Simulation summary

- orthorhombic BaSr₇Co₂Fe₆O₂₄ in Amm2: r2SCAN+U average Bader volume of Ba 19.4 Å³, average Bader volume of Sr 15.0 Å³, average Bader volume of Co 7.2 Å³, average Bader volume of Fe 6.6 Å³, average Bader volume of O 11.7 Å³